Calculations on tetragonal AlMnCr (I4mm) with MACE-MPA-0 (machine-learned potential) yield a volume per atom of 12.2 A^3/atom.

Calculations on monoclinic Sr4N2FBr (C2/m) with HSE06 yield a volume per atom of 21.7 A^3/atom.

Calculations on Ag4AlGa (Pm) with PBEsol yield a volume per atom of 16.2 A^3/atom.

Calculations on tetragonal Mo10B4AsP (I422) with PBEsol yield a volume per atom of 12.4 A^3/atom.

With mBEEF, we obtain for Cu2TaNb3Sb6 (Fmm2) a volume per atom of 19.1 A^3/atom.

Calculations on rhombohedral Ni3Pd (R-3m) with r2SCAN yield a volume per atom of 11.8 A^3/atom.

With r2SCAN, we obtain for rhombohedral Ni3CoGeSi3 (R3) a volume per atom of 11.3 A^3/atom.

Calculations on orthorhombic ZnAgCu5O8 (Immm) with PBEsol yield a volume per atom of 12.6 A^3/atom.

Calculations on monoclinic Co3Sc6As2P (C2) with HSE06 yield a volume per atom of 16.9 A^3/atom.

Calculations on In3GaAlAs3Sb2 (Cm) with r2SCAN yield a volume per atom of 28.7 A^3/atom.

Calculations on Fe2Co2Al (R-3m) with MACE-MPA-0 (machine-learned potential) yield a volume per atom of 11.7 A^3/atom.

Calculations on monoclinic Cu2SiTe3 (Cm) with r2SCAN yield a volume per atom of 26.0 A^3/atom.

With r2SCAN, we obtain for K2PdS2 (Immm) a volume per atom of 24.2 A^3/atom.

With PET-OMat-S (machine-learned potential), we obtain for monoclinic Zn3Y6SiGe2 (C2/m) a volume per atom of 22.3 A^3/atom.

With HSE06+D3, we obtain for monoclinic ZrHfS2Se2 (Cm) a volume per atom of 24.4 A^3/atom.

Calculations on monoclinic Au4Pd3Ti2 (C2/m) with r2SCAN yield a volume per atom of 16.0 A^3/atom.

Calculations on BaPdIn (P-62m) with PBEsol yield a volume per atom of 25.9 A^3/atom.

With r²SCAN+D3(BJ)-ATM, we obtain for monoclinic ordered Ba0.5Sr1.5Zn (C2/m) a volume per atom of 41.5 A^3/atom.

Calculations on monoclinic Bi2Sb4Se3Te6 (Cm) with r²SCAN+D3(BJ) yield a volume per atom of 31.6 A^3/atom.

Calculations on triclinic Ga4Ni3CoPt4 (P-1) with PET-OMat-S (machine-learned potential) yield a volume per atom of 13.7 A^3/atom.

Calculations on RhCo2Al3 (P4/mmm) with MACE-MPA-0 (machine-learned potential) yield a volume per atom of 12.3 A^3/atom.

Calculations on hexagonal GaBa (P63/mmc) with PET-MAD-S 1.6 (machine-learned potential) yield a volume per atom of 35.8 A^3/atom.

With r2SCAN, we obtain for orthorhombic MgBaO2 (Pnma) a volume per atom of 15.7 A^3/atom.

With PBEsol, we obtain for tetragonal Sn2PdRuTa2 (I-42d) a volume per atom of 19.4 A^3/atom.